DFT results

formula, system, method, remark, result
pristine RuAl (110) facet, "C atom (in C5MoO5; bonded to O and Mo, and to 2 Ru and Al of the surface) of reacted Mo(CO)6 (split into C5MoO5 (on Al and Ru) and CO (on Al and Ru)), 1.00 nm⁻² coverage", PBEsol ΔSCF on r2SCAN+rVV10 geometries, "its lab check passed, but had no case like this; other products may be lower", "C 1s BE (vs. EF, one-point calibration to experiment) 285.24 eV"
"dehydrated a-SiO2 (strained, exposed Si sites, 1.4 free OH nm⁻²)", "C atom (in C11H13Hf; bonded to H, 2 C and Hf; one of 10 alike) of reacted HfCp2Me2 (split into C11H13Hf (on O) and CH3 (on Si)), 0.69 nm⁻² coverage", PBEsol ΔSCF on r2SCAN+rVV10 geometries, "its lab check passed, but had no case like this; one small patch, and a learned potential made the glass; the surface is metastable, as it has a lower form; other products may be lower", C 1s XPS binding energy referred to the vacuum level of the surface before adsorption and calibrated to a single measured peak 290.28 eV
clean (0001) surface of β-Si3N4, "C atom (bonded to H, 2 C and Ru; one of 8 alike) of intact adsorbed RuCp2, 0.67 nm⁻² coverage", r2SCAN ΔSCF on r2SCAN+rVV10 geometries, "its lab check passed, but had no case like this; the surface is metastable, as it has a lower form; partly dissociated, with a bond stretched by over 18%", C 1s XPS binding energy referred to the vacuum level of the surface before adsorption and calibrated to a single measured peak 291.41 eV
gaseous tetrakis(tert-butoxo)titanium (Ti(OtBu)4), "C atom (bonded to 3 H and C; one of 12 alike), free gas-phase molecule", r2SCAN ΔSCF on r2SCAN+rVV10 geometries, -, "C 1s XPS binding energy on the vacuum scale with single-line experimental calibration 290.04 eV; C 1s core-level shift with respect to C bound to 4 H atoms in gaseous CH4 -0.80 eV; initial-state part of BE(C 1s) − BE(1s of C bonded to 4 H in CH4 gas) 0.13 eV; C 1s BE shift due to final-state effects, referenced to C with 4 bonded H neighbors in CH4 vapor -0.93 eV"